Calculated properties

1T-SiTe2 [P-3m1], (0001) surface by RPBE -> adsorption energy of H by RPBE 0.75 eV